Relaxed structures from a DFT study of these cases:
- tricarbonyl(1,3-cyclohexadiene)ruthenium adsorbed on a full inhibitor layer of 3-hexyne (bound by hexyne → C6H9* + ½ H2; 2.7 per nm²) on bare Cu(111)
- the reaction Ru(chd)(CO)3 → Ru(chd)(CO)2* + CO* (Ru(chd)(CO)3 = tricarbonyl(1,3-cyclohexadiene)ruthenium) at a full inhibitor layer of 3-hexyne (bound by hexyne → C6H9* + ½ H2; 2.7 per nm²) on bare Cu(111)
- tricarbonyl(1,3-cyclohexadiene)ruthenium adsorbed on a full inhibitor layer of 3-hexyne (bound by hexyne → C6H9* + ½ H2; 2.7 per nm²), less one molecule per cell, on bare Cu(111)
- the reaction Ru(chd)(CO)3 → Ru(chd)(CO)2* + CO* (Ru(chd)(CO)3 = tricarbonyl(1,3-cyclohexadiene)ruthenium) at a full inhibitor layer of 3-hexyne (bound by hexyne → C6H9* + ½ H2; 2.7 per nm²), less one molecule per cell, on bare Cu(111)
- the reaction Ru(chd)(CO)3 → Ru(CO)3* + chd* (Ru(chd)(CO)3 = tricarbonyl(1,3-cyclohexadiene)ruthenium) at a full inhibitor layer of 3-hexyne (bound by hexyne → C6H9* + ½ H2; 2.7 per nm²), less one molecule per cell, on bare Cu(111)

They can include metastable forms and reference structures, such as a clean host or a free molecule. Learned potentials proposed many of the starting structures, and made any amorphous part.

A slab (C27Cu108H35O3Ru), relaxed in r2SCAN+rVV10 with the first 54 atoms held:
174
Lattice="13.0813 0 0 -6.5407 11.3288 0 0 0 27.5" pbc="T T F"
Cu 2.907 0 6
Cu 7.267 0 6
Cu 11.628 0 6
Cu 0.727 1.259 6
Cu 5.087 1.259 6
Cu 9.448 1.259 6
Cu -1.454 2.518 6
Cu 2.907 2.518 6
Cu 7.267 2.518 6
Cu 0.727 3.776 6
Cu 5.087 3.776 6
Cu 9.448 3.776 6
Cu -1.454 5.035 6
Cu 2.907 5.035 6
Cu 7.267 5.035 6
Cu -3.634 6.294 6
Cu 0.727 6.294 6
Cu 5.087 6.294 6
Cu -1.454 7.553 6
Cu 2.907 7.553 6
Cu 7.267 7.553 6
Cu -3.634 8.811 6
Cu 0.727 8.811 6
Cu 5.087 8.811 6
Cu -5.814 10.07 6
Cu -1.453 10.07 6
Cu 2.907 10.07 6
Cu 1.454 0 8.055
Cu 5.814 0 8.055
Cu 10.174 0 8.055
Cu -0.727 1.259 8.055
Cu 3.634 1.259 8.055
Cu 7.994 1.259 8.055
Cu 1.454 2.518 8.055
Cu 5.814 2.518 8.055
Cu 10.174 2.518 8.055
Cu -0.727 3.776 8.055
Cu 3.634 3.776 8.055
Cu 7.994 3.776 8.055
Cu -2.907 5.035 8.055
Cu 1.454 5.035 8.055
Cu 5.814 5.035 8.055
Cu -0.727 6.294 8.055
Cu 3.634 6.294 8.055
Cu 7.994 6.294 8.055
Cu -2.907 7.553 8.055
Cu 1.454 7.553 8.055
Cu 5.814 7.553 8.055
Cu -5.087 8.811 8.055
Cu -0.727 8.811 8.055
Cu 3.634 8.811 8.055
Cu -2.907 10.07 8.055
Cu 1.454 10.07 8.055
Cu 5.814 10.07 8.055
Cu 10.929 1.24 10.027
Cu 4.355 -0.001 10.075
Cu 2.176 1.234 10.074
Cu 6.542 1.26 10.091
Cu 0.018 2.511 10.108
Cu 4.376 2.535 10.09
Cu 8.714 2.516 10.067
Cu -2.169 3.77 10.112
Cu 2.17 3.766 10.084
Cu 6.545 3.754 10.102
Cu -0.008 5.025 10.135
Cu 4.327 5.035 10.111
Cu 8.702 5.008 10.116
Cu -2.159 6.267 10.14
Cu 2.171 6.304 10.07
Cu 6.539 6.265 10.147
Cu 4.352 7.529 10.101
Cu -2.19 8.787 10.081
Cu 6.543 8.758 10.121
Cu -4.36 10.037 10.106
Cu -0.037 10.053 10.113
Cu 4.326 10.053 10.117
Cu 2.169 11.312 10.079
Cu 6.525 11.286 10.089
Cu 8.707 7.539 10.162
Cu -0.007 7.554 10.15
Cu 2.136 8.846 10.155
Cu 9.555 1.288 11.97
Cu 2.874 0.015 12.114
Cu 0.744 1.176 12.109
Cu 5.102 1.284 12.093
Cu 11.671 2.428 12.079
Cu 2.941 2.48 12.069
Cu 9.484 3.714 12.145
Cu 5.11 3.799 12.148
Cu 2.821 5.038 12.143
Cu 9.457 6.206 12.112
Cu 0.76 6.354 12.141
Cu 2.875 7.619 12.089
Cu 5.062 8.813 12.103
Cu 7.268 10.016 12.119
Cu -1.549 10.171 12.139
Cu 0.678 11.313 12.104
Cu 7.337 2.423 12.229
Cu 0.772 3.629 12.206
Cu 7.346 4.89 12.204
Cu 4.941 6.32 12.185
Cu -1.495 7.473 12.196
Cu -3.616 8.777 12.205
Cu 5.1 11.289 12.152
Cu -1.442 4.941 12.285
Cu 7.258 7.476 12.32
Cu 0.676 8.844 12.304
Cu 2.88 10.118 12.32
C 5.868 4.893 13.67
C 1.321 5.143 13.685
C 6.196 6.239 13.69
C -2.052 9.011 13.67
C 0.061 4.685 13.806
C -0.781 8.463 13.778
Ru 8.667 0.635 14.142
H -1.544 3.496 14.443
C -1.146 4.507 14.428
H 5.306 2.138 14.458
C 6.843 7.129 14.524
C 2.978 10.309 14.549
H 3.813 3.062 14.567
H 3.283 5.038 14.555
H 0.906 7.49 14.565
H 6.445 8.137 14.62
H -3.983 8.891 14.64
H -3.456 11.277 14.561
C 0.173 8.267 14.739
H 12.17 1.118 14.842
C 2.262 5.258 14.875
C -2.956 9.191 14.875
H -5.8 10.274 14.858
H 0.813 1.4 14.969
C 4.799 2.928 15.021
C 5.621 4.207 15.012
C 9.471 1.949 15.196
H 2.298 6.32 15.152
O 3.414 9.41 15.153
H 8.218 5.676 15.288
H -1.368 6.472 15.271
C -2.985 10.65 15.33
C 7.315 0.665 15.422
H 6.618 3.971 15.409
H -2.825 5.459 15.353
C -1.739 5.46 15.42
C -0.035 0.941 15.491
H -1.985 11.045 15.5
C 7.78 6.631 15.583
C 6.696 10.787 15.617
H 5.188 4.94 15.704
H -2.608 8.546 15.691
H 1.81 3.355 15.806
H 8.581 7.33 15.808
O 9.877 2.732 15.946
H 4.663 2.566 16.041
C 1.88 4.41 16.077
C 0.223 8.913 16.081
H -0.544 9.669 16.216
H -3.571 10.749 16.247
O 6.584 0.751 16.313
H 1.197 9.358 16.291
H -1.48 5.135 16.436
H 0.913 4.714 16.482
H 7.227 6.465 16.516
C 6.079 10.113 16.597
H -0.601 2.625 16.723
H 6.16 9.034 16.668
H 0.074 8.133 16.84
C -0.26 1.596 16.852
H 2.626 4.509 16.868
H 0.697 1.653 17.397
C 5.235 10.81 17.556
C 11.846 0.812 17.681
H 4.562 10.229 18.177
H 11.239 1.335 18.412

A slab (C27Cu108H35O3Ru), relaxed in r2SCAN+rVV10 with the first 54 atoms held:
174
Lattice="13.0813 0 0 -6.5407 11.3288 0 0 0 27.5" pbc="T T F"
Cu 2.907 0 6
Cu 7.267 0 6
Cu 11.628 0 6
Cu 0.727 1.259 6
Cu 5.087 1.259 6
Cu 9.448 1.259 6
Cu -1.454 2.518 6
Cu 2.907 2.518 6
Cu 7.267 2.518 6
Cu 0.727 3.776 6
Cu 5.087 3.776 6
Cu 9.448 3.776 6
Cu -1.454 5.035 6
Cu 2.907 5.035 6
Cu 7.267 5.035 6
Cu -3.634 6.294 6
Cu 0.727 6.294 6
Cu 5.087 6.294 6
Cu -1.454 7.553 6
Cu 2.907 7.553 6
Cu 7.267 7.553 6
Cu -3.634 8.811 6
Cu 0.727 8.811 6
Cu 5.087 8.811 6
Cu -5.814 10.07 6
Cu -1.453 10.07 6
Cu 2.907 10.07 6
Cu 1.454 0 8.055
Cu 5.814 0 8.055
Cu 10.174 0 8.055
Cu -0.727 1.259 8.055
Cu 3.634 1.259 8.055
Cu 7.994 1.259 8.055
Cu 1.454 2.518 8.055
Cu 5.814 2.518 8.055
Cu 10.174 2.518 8.055
Cu -0.727 3.776 8.055
Cu 3.634 3.776 8.055
Cu 7.994 3.776 8.055
Cu -2.907 5.035 8.055
Cu 1.454 5.035 8.055
Cu 5.814 5.035 8.055
Cu -0.727 6.294 8.055
Cu 3.634 6.294 8.055
Cu 7.994 6.294 8.055
Cu -2.907 7.553 8.055
Cu 1.454 7.553 8.055
Cu 5.814 7.553 8.055
Cu -5.087 8.811 8.055
Cu -0.727 8.811 8.055
Cu 3.634 8.811 8.055
Cu -2.907 10.07 8.055
Cu 1.454 10.07 8.055
Cu 5.814 10.07 8.055
Cu -6.528 11.307 10.039
Cu 2.195 1.222 10.1
Cu 10.89 1.247 10.071
Cu 6.545 1.255 10.091
Cu -0.002 2.507 10.102
Cu 4.374 2.54 10.102
Cu 8.73 2.497 10.099
Cu -2.165 3.779 10.112
Cu 2.158 3.765 10.09
Cu 6.53 3.772 10.092
Cu -0.014 5.029 10.147
Cu 4.323 5.034 10.131
Cu 8.697 5.017 10.099
Cu 2.166 6.291 10.091
Cu 6.52 6.268 10.127
Cu -0.014 7.529 10.144
Cu 4.36 7.54 10.141
Cu 8.698 7.548 10.142
Cu -2.193 8.807 10.119
Cu 2.158 8.804 10.052
Cu 6.519 8.774 10.131
Cu -4.37 10.041 10.104
Cu -0.027 10.077 10.11
Cu 4.351 10.054 10.08
Cu -2.185 11.325 10.084
Cu 2.183 11.324 10.082
Cu -2.158 6.289 10.151
Cu 11.721 0.005 12.029
Cu 7.304 0.028 12.147
Cu 0.782 1.195 12.085
Cu 5.12 1.314 12.099
Cu 11.619 2.423 12.11
Cu 2.943 2.491 12.079
Cu 7.289 2.487 12.111
Cu 9.459 3.73 12.106
Cu 9.45 6.233 12.084
Cu 2.843 7.597 12.105
Cu 0.716 8.849 12.086
Cu 2.835 10.043 12.083
Cu 7.24 10.045 12.11
Cu 9.46 1.245 12.202
Cu 0.721 3.639 12.174
Cu 5.096 3.836 12.214
Cu 7.335 4.933 12.185
Cu 2.799 5.026 12.161
Cu 4.916 6.34 12.228
Cu 0.74 6.356 12.227
Cu 7.185 7.517 12.221
Cu -1.464 7.597 12.218
Cu -3.748 8.75 12.226
Cu 4.994 8.892 12.237
Cu -1.391 10.191 12.192
Cu -3.604 11.293 12.17
Cu -1.487 4.979 12.291
C 5.919 4.998 13.707
C 1.129 5.05 13.712
C 6.308 6.313 13.665
C -2.93 10.062 13.665
C -0.106 4.466 13.808
C -2.293 8.877 13.753
Ru 3.911 11.032 14.117
H -1.773 3.308 14.406
C 7.03 7.282 14.353
C -1.472 7.952 14.354
H 3.143 5.073 14.489
H -1.888 6.967 14.545
H 2.678 0.415 14.642
C -1.194 4.212 14.59
H 6.531 8.216 14.606
H 6.265 2.322 14.711
H 4.529 2.657 14.674
H 8.761 6.061 14.691
H 0.159 9.3 14.782
C 2.12 4.942 14.863
H 0.588 7.588 14.878
C -3.46 10.762 14.912
C 12.058 0.215 14.955
C 9.33 0.916 15.008
H 2.13 2.783 15.013
C 3.471 9.421 14.992
C 5.767 4.392 15.1
C 8.257 6.925 15.139
C -0.204 8.312 15.078
C 5.468 2.907 15.179
H -4.119 7.757 15.172
H -4.321 10.187 15.277
O -0.081 0.535 15.546
H 1.949 5.814 15.509
H 5.027 0.079 15.609
O 8.701 1.651 15.643
H 6.702 4.599 15.634
H 4.994 4.962 15.629
O 3.205 8.476 15.606
C 2.011 3.653 15.667
C -1.505 4.931 15.868
H -2.531 5.307 15.905
C -2.404 10.908 16
H 1.037 3.563 16.149
H -0.815 5.754 16.053
H 5.39 2.589 16.221
H 7.992 6.675 16.173
H -0.375 8.326 16.162
H 2.781 3.611 16.44
H -2.102 9.935 16.39
H -1.413 4.217 16.694
H 3.748 0.173 16.83
H 5.402 9.727 17.036
H 4.988 7.337 17.279
H -4.127 8.649 17.401
C 6.105 9.099 17.572
C 5.872 7.787 17.719
H -5.483 10.633 17.695
C 7.287 9.739 18.239
C -4.626 8.762 18.377
C 6.78 6.958 18.498
H 6.464 5.961 18.785
C 7.999 7.407 18.833
H -3.87 9.168 19.053
H 6.973 10.083 19.237
H 8.691 6.774 19.379

A slab (C18Cu108H27), relaxed in r2SCAN+rVV10 with the first 54 atoms held:
153
Lattice="13.0813 0 0 -6.5407 11.3288 0 0 0 25" pbc="T T F"
Cu 2.907 0 6
Cu 7.267 0 6
Cu 11.628 0 6
Cu 0.727 1.259 6
Cu 5.087 1.259 6
Cu 9.448 1.259 6
Cu -1.454 2.518 6
Cu 2.907 2.518 6
Cu 7.267 2.518 6
Cu 0.727 3.776 6
Cu 5.087 3.776 6
Cu 9.448 3.776 6
Cu -1.454 5.035 6
Cu 2.907 5.035 6
Cu 7.267 5.035 6
Cu -3.634 6.294 6
Cu 0.727 6.294 6
Cu 5.087 6.294 6
Cu -1.454 7.553 6
Cu 2.907 7.553 6
Cu 7.267 7.553 6
Cu -3.634 8.811 6
Cu 0.727 8.811 6
Cu 5.087 8.811 6
Cu -5.814 10.07 6
Cu -1.453 10.07 6
Cu 2.907 10.07 6
Cu 1.454 0 8.056
Cu 5.814 0 8.056
Cu 10.174 0 8.056
Cu -0.727 1.259 8.056
Cu 3.634 1.259 8.056
Cu 7.994 1.259 8.056
Cu 1.454 2.518 8.056
Cu 5.814 2.518 8.056
Cu 10.174 2.518 8.056
Cu -0.727 3.776 8.056
Cu 3.634 3.776 8.056
Cu 7.994 3.776 8.056
Cu -2.907 5.035 8.056
Cu 1.454 5.035 8.056
Cu 5.814 5.035 8.056
Cu -0.727 6.294 8.056
Cu 3.634 6.294 8.056
Cu 7.994 6.294 8.056
Cu -2.907 7.553 8.056
Cu 1.454 7.553 8.056
Cu 5.814 7.553 8.056
Cu -5.087 8.811 8.056
Cu -0.727 8.811 8.056
Cu 3.634 8.811 8.056
Cu -2.907 10.07 8.056
Cu 1.454 10.07 8.056
Cu 5.814 10.07 8.056
Cu 2.182 1.221 10.107
Cu 10.897 1.244 10.076
Cu 6.54 1.258 10.079
Cu 0.007 2.508 10.091
Cu 4.372 2.537 10.1
Cu 8.729 2.504 10.085
Cu -2.16 3.788 10.104
Cu 2.159 3.763 10.088
Cu 6.53 3.767 10.092
Cu -0.007 5.035 10.15
Cu 4.32 5.027 10.134
Cu 8.705 5.015 10.099
Cu -2.151 6.292 10.15
Cu 2.167 6.292 10.091
Cu 6.527 6.26 10.132
Cu -0.01 7.539 10.15
Cu 4.358 7.517 10.111
Cu 8.704 7.547 10.145
Cu -2.194 8.81 10.123
Cu 2.17 8.813 10.071
Cu 6.536 8.765 10.109
Cu -4.372 10.043 10.1
Cu -0.033 10.073 10.103
Cu 4.352 10.055 10.082
Cu -2.19 11.326 10.082
Cu 2.181 11.317 10.081
Cu 6.526 11.3 10.073
Cu 7.305 0.029 12.117
Cu 0.737 1.171 12.1
Cu 9.464 1.242 12.132
Cu 5.118 1.314 12.092
Cu 11.63 2.428 12.08
Cu 2.935 2.482 12.078
Cu 7.304 2.474 12.115
Cu 9.475 3.719 12.111
Cu 9.46 6.228 12.084
Cu 2.862 7.62 12.106
Cu 5.027 8.83 12.109
Cu 0.752 8.88 12.094
Cu 7.212 10.043 12.101
Cu 2.905 10.094 12.14
Cu 5.076 11.301 12.132
Cu 0.725 3.625 12.168
Cu 5.1 3.828 12.216
Cu 7.348 4.918 12.183
Cu 2.791 5.024 12.165
Cu 4.918 6.322 12.224
Cu 0.753 6.382 12.228
Cu 7.2 7.5 12.232
Cu -1.453 7.61 12.217
Cu -3.752 8.751 12.228
Cu -1.39 10.196 12.189
Cu -3.615 11.289 12.162
Cu -1.47 4.991 12.285
C 5.955 4.977 13.71
C 1.17 5.051 13.691
C 6.288 6.311 13.67
C -2.926 10.071 13.663
C -0.078 4.48 13.784
C -2.315 8.873 13.751
H -1.778 3.388 14.411
C 6.99 7.292 14.365
C -1.496 7.942 14.35
H 3.157 5.179 14.528
H -1.915 6.96 14.539
H 2.752 0.456 14.641
C -1.15 4.258 14.597
H 6.487 8.237 14.559
H 6.475 2.327 14.718
H 4.725 2.537 14.654
H 8.702 6.084 14.841
H 0.128 9.292 14.783
H 2.348 2.807 14.876
C 2.137 4.952 14.862
H 0.56 7.583 14.887
C -3.443 10.782 14.911
C 5.823 4.359 15.099
C -0.234 8.307 15.085
C 5.633 2.856 15.177
C 8.179 6.967 15.225
H -4.193 7.796 15.254
H -4.334 10.244 15.257
C 2.112 3.611 15.582
H 5 4.866 15.617
H 1.877 5.761 15.56
H -1.478 11.318 15.64
H 6.731 4.632 15.651
C -1.393 4.97 15.894
H 1.127 3.401 16.001
H -2.413 5.354 15.981
H -0.694 5.791 16.049
C -2.4 10.87 16.017
H 5.555 2.534 16.219
H -0.413 8.325 16.167
H 7.869 6.76 16.257
H 2.846 3.585 16.391
H -2.16 9.882 16.412
H -1.263 4.257 16.717
H 3.772 0.158 16.839

A slab (C27Cu108H35O3Ru), relaxed in r2SCAN+rVV10 with the first 54 atoms held:
174
Lattice="13.0813 0 0 -6.5407 11.3288 0 0 0 27.5" pbc="T T F"
Cu 2.907 0 6
Cu 7.267 0 6
Cu 11.628 0 6
Cu 0.727 1.259 6
Cu 5.087 1.259 6
Cu 9.448 1.259 6
Cu -1.454 2.518 6
Cu 2.907 2.518 6
Cu 7.267 2.518 6
Cu 0.727 3.776 6
Cu 5.087 3.776 6
Cu 9.448 3.776 6
Cu -1.454 5.035 6
Cu 2.907 5.035 6
Cu 7.267 5.035 6
Cu -3.634 6.294 6
Cu 0.727 6.294 6
Cu 5.087 6.294 6
Cu -1.454 7.553 6
Cu 2.907 7.553 6
Cu 7.267 7.553 6
Cu -3.634 8.811 6
Cu 0.727 8.811 6
Cu 5.087 8.811 6
Cu -5.814 10.07 6
Cu -1.453 10.07 6
Cu 2.907 10.07 6
Cu 1.454 0 8.055
Cu 5.814 0 8.055
Cu 10.174 0 8.055
Cu -0.727 1.259 8.055
Cu 3.634 1.259 8.055
Cu 7.994 1.259 8.055
Cu 1.454 2.518 8.055
Cu 5.814 2.518 8.055
Cu 10.174 2.518 8.055
Cu -0.727 3.776 8.055
Cu 3.634 3.776 8.055
Cu 7.994 3.776 8.055
Cu -2.907 5.035 8.055
Cu 1.454 5.035 8.055
Cu 5.814 5.035 8.055
Cu -0.727 6.294 8.055
Cu 3.634 6.294 8.055
Cu 7.994 6.294 8.055
Cu -2.907 7.553 8.055
Cu 1.454 7.553 8.055
Cu 5.814 7.553 8.055
Cu -5.087 8.811 8.055
Cu -0.727 8.811 8.055
Cu 3.634 8.811 8.055
Cu -2.907 10.07 8.055
Cu 1.454 10.07 8.055
Cu 5.814 10.07 8.055
Cu 4.363 0.009 10.09
Cu 2.174 1.239 10.099
Cu 6.522 1.238 10.12
Cu 10.894 1.25 10.119
Cu -0.005 2.518 10.119
Cu 4.376 2.535 10.126
Cu 8.739 2.485 10.095
Cu -2.145 3.773 10.118
Cu 2.162 3.773 10.089
Cu 6.538 3.771 10.073
Cu 0.011 5.035 10.129
Cu 4.315 5.036 10.123
Cu 8.709 5.005 10.105
Cu -2.173 6.266 10.071
Cu 2.184 6.311 10.117
Cu 6.532 6.276 10.13
Cu 0.011 7.534 10.098
Cu 4.36 7.523 10.1
Cu 8.689 7.533 10.103
Cu -2.191 8.805 10.07
Cu 2.186 8.832 10.085
Cu 6.536 8.772 10.095
Cu -4.358 10.072 10.087
Cu -0.031 10.084 10.098
Cu 4.347 10.079 10.083
Cu 6.511 11.306 10.085
Cu 2.157 11.317 10.197
Cu 0.734 1.193 12.087
Cu 2.9 2.527 12.083
Cu 7.301 2.496 12.057
Cu 9.492 3.742 12.099
Cu -3.599 6.264 12.073
Cu -1.472 7.553 12.063
Cu -3.673 8.762 12.098
Cu 0.712 8.831 12.068
Cu 5.104 8.836 12.074
Cu -5.793 10.045 12.075
Cu -1.538 9.967 12.144
Cu 5.073 1.39 12.221
Cu 11.631 2.466 12.184
Cu 0.71 3.655 12.204
Cu 5.111 3.854 12.16
Cu 2.811 5.038 12.221
Cu 7.363 4.958 12.162
Cu -1.438 5.07 12.206
Cu 4.998 6.304 12.208
Cu 0.767 6.413 12.203
Cu 2.899 7.616 12.18
Cu -3.604 11.324 12.166
Cu 5.091 11.323 12.2
Cu 9.475 1.242 12.257
Cu 7.257 7.538 12.256
Cu 2.905 10.091 12.271
Cu 0.688 11.305 12.261
C 3.786 8.786 13.542
C -2.217 11.255 13.632
C 5.672 0.17 13.689
C 0.023 4.917 13.659
C 1.388 4.992 13.704
C 5.956 4.99 13.688
C 6.444 6.24 13.753
H 0.992 1.346 14.19
C -1.116 5.261 14.367
C 7.059 7.322 14.361
C 0.252 11.151 14.417
H -1.876 4.511 14.549
H 6.584 10.386 14.538
Ru 11.11 1.244 14.612
C 9.826 2.603 14.631
H 6.408 8.148 14.637
H 7.529 0.581 14.663
O 3.985 8.731 14.701
H 6.167 3.183 14.777
H 3.703 6.218 14.8
H 8.945 6.363 14.759
H -0.526 9.206 14.812
H -4.024 10.873 14.753
C 5.679 4.153 14.929
H -1.959 7.193 14.886
C -2.988 11.166 14.943
C 0.255 1.142 14.969
O 9.025 3.384 14.964
H 4.609 3.931 14.959
H -4.128 8.122 15.004
H 1.228 9.32 15.034
H 3.192 1.952 15.113
H 2.616 3.986 15.144
C 2.011 4.896 15.093
H -0.219 7.045 15.145
C 8.356 7.214 15.114
C -1.167 6.509 15.201
C 0.282 9.848 15.163
C 6.287 11.174 15.231
C 9.915 0.057 15.423
H 2.263 7.019 15.41
H -0.075 3.23 15.51
C 2.851 6.102 15.47
H -2.535 10.36 15.536
C 3.588 1.14 15.73
C -0.323 2.198 15.706
H 1.209 4.778 15.831
H 4.611 1.401 16.011
C 6.137 4.767 16.244
H -1.363 6.248 16.248
H 8.157 7.068 16.184
H 0.16 10.02 16.238
O 2.765 10.82 16.223
H 7.223 4.858 16.266
H 5.702 5.756 16.395
H 3.224 6.003 16.492
H 2.98 1.071 16.635
C 11.758 1.783 16.639
H 5.38 9.879 16.671
C 6.051 10.74 16.66
H 11.18 2.571 17.115
H 5.834 4.13 17.078
H 7.005 10.397 17.082
C 12.017 0.565 17.499
H 11.093 0.258 17.992
H -0.368 0.848 18.297

A slab (C27Cu108H35O3Ru), relaxed in r2SCAN+rVV10 with the first 54 atoms held:
174
Lattice="13.0813 0 0 -6.5407 11.3288 0 0 0 27.5" pbc="T T F"
Cu 2.907 0 6
Cu 7.267 0 6
Cu 11.628 0 6
Cu 0.727 1.259 6
Cu 5.087 1.259 6
Cu 9.448 1.259 6
Cu -1.454 2.518 6
Cu 2.907 2.518 6
Cu 7.267 2.518 6
Cu 0.727 3.776 6
Cu 5.087 3.776 6
Cu 9.448 3.776 6
Cu -1.454 5.035 6
Cu 2.907 5.035 6
Cu 7.267 5.035 6
Cu -3.634 6.294 6
Cu 0.727 6.294 6
Cu 5.087 6.294 6
Cu -1.454 7.553 6
Cu 2.907 7.553 6
Cu 7.267 7.553 6
Cu -3.634 8.811 6
Cu 0.727 8.811 6
Cu 5.087 8.811 6
Cu -5.814 10.07 6
Cu -1.453 10.07 6
Cu 2.907 10.07 6
Cu 1.454 0 8.055
Cu 5.814 0 8.055
Cu 10.174 0 8.055
Cu -0.727 1.259 8.055
Cu 3.634 1.259 8.055
Cu 7.994 1.259 8.055
Cu 1.454 2.518 8.055
Cu 5.814 2.518 8.055
Cu 10.174 2.518 8.055
Cu -0.727 3.776 8.055
Cu 3.634 3.776 8.055
Cu 7.994 3.776 8.055
Cu -2.907 5.035 8.055
Cu 1.454 5.035 8.055
Cu 5.814 5.035 8.055
Cu -0.727 6.294 8.055
Cu 3.634 6.294 8.055
Cu 7.994 6.294 8.055
Cu -2.907 7.553 8.055
Cu 1.454 7.553 8.055
Cu 5.814 7.553 8.055
Cu -5.087 8.811 8.055
Cu -0.727 8.811 8.055
Cu 3.634 8.811 8.055
Cu -2.907 10.07 8.055
Cu 1.454 10.07 8.055
Cu 5.814 10.07 8.055
Cu 4.359 0.008 10.093
Cu 2.168 1.231 10.103
Cu 6.516 1.241 10.119
Cu 10.897 1.245 10.113
Cu 0 2.518 10.124
Cu 4.375 2.536 10.122
Cu 8.743 2.489 10.097
Cu -2.139 3.772 10.121
Cu 2.161 3.763 10.077
Cu 6.54 3.771 10.068
Cu 0.009 5.033 10.13
Cu 4.323 5.045 10.119
Cu 8.711 5.009 10.099
Cu -2.167 6.264 10.077
Cu 2.18 6.312 10.092
Cu 6.529 6.279 10.139
Cu 0.008 7.538 10.095
Cu 4.366 7.525 10.086
Cu 8.689 7.534 10.104
Cu -2.195 8.807 10.072
Cu 2.188 8.836 10.088
Cu 6.523 8.767 10.126
Cu -4.365 10.069 10.095
Cu -0.032 10.085 10.1
Cu 4.353 10.062 10.101
Cu 6.516 11.303 10.083
Cu 8.693 0.006 10.17
Cu 0.728 1.19 12.104
Cu 2.899 2.517 12.075
Cu 7.304 2.496 12.058
Cu 9.499 3.749 12.094
Cu 5.116 3.851 12.149
Cu 2.819 5.028 12.145
Cu -3.594 6.265 12.074
Cu -1.468 7.55 12.06
Cu 2.876 7.604 12.135
Cu -3.67 8.762 12.105
Cu 0.718 8.831 12.073
Cu 5.068 8.833 12.148
Cu -1.531 9.967 12.149
Cu 7.281 10.035 12.091
Cu 5.072 1.389 12.223
Cu 11.644 2.463 12.176
Cu 0.722 3.666 12.219
Cu 7.372 4.951 12.153
Cu -1.43 5.053 12.232
Cu 4.997 6.307 12.239
Cu 0.759 6.402 12.186
Cu 2.886 10.11 12.193
Cu -3.602 11.319 12.18
Cu 5.093 11.296 12.179
Cu 9.487 1.254 12.25
Cu 7.268 7.526 12.278
Cu 0.689 11.316 12.254
C 3.97 8.099 13.624
C -2.196 11.256 13.639
C 5.694 0.19 13.693
C 0.073 4.925 13.75
C 5.97 4.943 13.683
C 1.421 5.033 13.666
C 6.473 6.189 13.752
H 1.08 1.453 14.253
C -1.106 5.257 14.384
C 7.106 7.246 14.387
C 0.266 11.163 14.429
H 6.817 10.425 14.502
Ru 11.221 1.148 14.566
C 9.884 2.458 14.613
H -1.819 4.474 14.613
H 3.318 5.304 14.63
H 7.565 0.577 14.662
H -2.115 7.145 14.713
H 6.481 8.09 14.667
H 4.758 3.554 14.771
H 8.95 6.223 14.8
O 4.072 8.017 14.788
H -4.007 10.883 14.754
H 6.472 3.321 14.929
C 5.696 4.095 14.916
C 2.31 4.982 14.903
H -0.625 9.295 14.942
C -2.964 11.142 14.95
C 0.343 1.175 15.008
O 9.081 3.222 14.976
H -0.372 7.18 14.967
H 1.141 9.251 14.952
C -1.266 6.574 15.093
H -4.074 7.979 15.069
H 3.248 1.924 15.234
H 2.398 3.93 15.201
C 8.383 7.087 15.156
C 0.27 9.866 15.187
C 3.568 11.109 15.188
C 6.451 11.168 15.211
H -2.533 10.299 15.506
H -0.127 3.217 15.631
C 3.647 1.076 15.797
C -0.323 2.162 15.772
H 1.749 6.87 15.809
O 3.006 10.377 15.88
H 4.679 1.31 16.069
C 1.822 5.816 16.081
C 5.683 4.853 16.236
H 5.007 5.711 16.197
H -1.431 6.41 16.165
H 8.166 6.937 16.222
H 0.294 10.05 16.267
H 0.847 5.479 16.435
H 6.678 5.222 16.484
C 11.747 1.649 16.644
H 5.6 9.75 16.57
C 6.194 10.666 16.613
H 3.059 0.967 16.711
H 2.531 5.735 16.907
H 5.357 4.194 17.044
H 11.104 2.381 17.126
H -5.925 10.391 17.065
C 12.025 0.406 17.46
H 11.087 0.017 17.862
H 12.639 0.685 18.325
